| Formula | Space group | System | Theory | Remark | Result | experiment |
|---|---|---|---|---|---|---|
| cubic perovskite strontium titanate | - | - | AM05 | - | computed largest spacing between adjacent energy levels near the Fermi level 1.795 eV; computed energy separation between the highest filled and lowest empty states 1.795 eV | band gap 3.1 eV (cubic perovskite) |
| KCl | - | (110) film, about 11 Å thick, with Rb for the outermost K | PBE0@PBE | - | IP 6.97 eV | - |
| 2H-silicon carbide | - | In atom occupying a Si lattice site (In_Si), 1-in-18 doping, with -0.75% equibiaxial strain parallel to (0001) | DFT-PBEsol | doubtful | energy of substitution 4.43 eV | - |
| orthorhombic FeNiB₂ | No. 38 | - | DFT-PBEsol | - | a 2.991 angstrom; lattice parameter b 2.854 angstrom; c-axis length 7.270 angstrom; density ρ 7.284 g/cc; average nearest-neighbor distance 1.951 angstrom; shortest interatomic distance 1.824 angstrom | - |
| monoclinic SrZn₂N₂(1 1 0) | No. 10 | 10.2 Å thick | DFT-PBEsol | - | average nearest-neighbor distance 2.038 angstrom; vertical distance between the film's topmost and bottommost nuclei 7.910 angstrom; shortest interatomic distance 1.839 angstrom | - |
| Hf3S4Se2 | P-3m1 | neutral H interstitial, 36-atom cell, from the pure elements | PBE+D3(BJ) | - | defect formation enthalpy ΔHf 0.78 eV | - |
| HfZrP2ICl | - | sheet | DFT-r2SCAN | doubtful: it includes the strain energy of another functional's geometry | E_f -1.18 eV per atom | - |
| monoclinic Sn₄Si₄C₅Ge₃ | No. 6 | - | optB86b-vdW | doubtful: it includes the strain energy of another functional's geometry | E_f 0.48 eV per atom | - |